Computed values

r²SCAN+rVV10 run on Nb₅B₆ (010) (Cmmm)/YNiSb (100) (F4̄3m) junction finished: shortest distance across = 2.17 Å, interface dipole = 0.706 eV
r²SCAN+rVV10 run on Na₂Se (111) (Fm3̄m)/BaTiO₃ (100) (P4mm) junction, lattice match 2 finished: work of separation = 1.00 J/m², shortest distance across = 2.33 Å, interface dipole = -1.19 eV
r²SCAN+rVV10 run on La₂BiO₂ (101) (I4/mmm)/MoTe₂ (0001) (P6₃/mmc) junction (remark: this method failed a lab check: work of separation) finished: work of separation = 0.554 J/m²
r²SCAN+rVV10 with HSE06 band edges run on Fm-3m Ag(110) on P-3m1 BaMg2P2(10-11), fit 3 (remark: this method failed a lab check: a barrier's change between two metals on one substrate) finished: electron barrier = 0.426 eV, hole barrier = 1.33 eV
r²SCAN+rVV10 with HSE06 band edges run on R-3m MgAl2Se4(0001) on I-42d CuGaSe2(101) finished: valence offset (film less substrate) = 0.0700 eV, conduction offset (film less substrate) = 0.665 eV
r²SCAN+rVV10 run on Hf₂S (0001) (P6₃/mmc)/ZnPdF₆ (0001) (R3̄) junction (remark: this method failed a lab check: work of separation) finished: work of separation = 0.396 J/m²
r²SCAN+rVV10 with HSE06 band edges run on Fd-3m C(100) on C2/c BiVO4(11-1), fit 3 finished: valence offset (film less substrate) = 1.27 eV, conduction offset (film less substrate) = 3.44 eV
r²SCAN+rVV10 with HSE06 band edges run on AlInP₂ (001) (P4̄m2) [zincblende (100)] contacted by HoHg (100) (Pm3̄m) (remark: this method failed a lab check: a barrier's change between two metals on one substrate; 4f levels left out) finished: electron barrier = 0.714 eV, hole barrier = 1.47 eV
r²SCAN+rVV10 run on ScPd₃ (111) (Pm3̄m)/AlF₃ (0001) (R3̄c) junction, lattice match 2 finished: shortest distance across = 1.94 Å, interface dipole = -1.85 eV
r²SCAN+rVV10 with HSE06 band edges run on I-42m Cu2ZnGeSe4(103) on P63/mmc K3P(0001), fit 3 finished: valence offset (film less substrate) = -0.559 eV, conduction offset (film less substrate) = -0.636 eV
r²SCAN+rVV10 run on MgH₂ (101) (P4₂/mnm)/Ca₃VN₃ (001) (Cmcm) junction finished: work of separation = 1.33 J/m², shortest distance across = 2.16 Å, interface dipole = 0.359 eV
r²SCAN+rVV10 run on ZnTe (111)A (F4̄3m)/Bi₂GeTe₄ (0001) (R3̄m) junction, lattice match 2 finished: work of separation = 0.358 J/m², shortest distance across = 2.96 Å, interface dipole = 0.351 eV
r2SCAN meta-GGA run on Cu₂₃Ag₁₇ [P1], (011) slab finished: surface energy = 1.19 J/m²
r²SCAN+rVV10 with HSE06 band edges run on Fd-3m ZnGa2O4(111) on I4/m CsAgO(100) finished: valence offset (film less substrate) = -0.658 eV, conduction offset (film less substrate) = 1.03 eV
r²SCAN+rVV10 with HSE06 band edges run on Fm-3m Pt(111) on Fm-3m ZrO2(111) (remark: this method failed a lab check: a barrier's change between two metals on one substrate) finished: electron barrier = 2.29 eV, hole barrier = 2.70 eV
HSE06 + spin-orbit coupling run on interface of In₀.₁₂₅Al₀.₅₆₂₅Ga₀.₃₁₂₅N with InₓGa₁₋ₓN (x = 0.1875), strained to ZnO (0001) finished: electron barrier from the first layer into the second = -0.746 eV, calculated first layer's gap = 3.61 eV